DFT results

Au6RhLi4Ge6 (Im-3m) was studied in DFT (r2SCAN), where its magnetization M equals 0.0 μB per atom.

Within r²SCANh, Ti2Bi2O7 (P212121) is found to have a calculated electronic band gap of 3.6 eV. In the lab, Ti2Bi2O7 (Fd-3m) shows a band gap of 2.9 eV (powder).

Within DFT (r2SCAN), RhBi2 (P-1) is found to have a plasma energy ħω_p (r2SCAN) of 1.77 eV, a 300 K resistivity of 8-nm-wide square nanowires calculated with the r²SCAN functional of 135.3 μΩ·cm, a phonon-limited resistivity at 77 K from the Ziman formula (r2SCAN) of 12.45 μΩ·cm, a τ_Drude (300 K, r2SCAN) of 26.1 fs, a temperature coefficient of the phonon-limited resistivity at room temperature in r2SCAN of 0.344 % per K and a resistivity anisotropy ρ_max/ρ_min of 2.08.

Hf3VB8 (P6/mmm) was studied in DFT (r2SCAN), where its formation energy from the elements equals -1.0 eV atom⁻¹.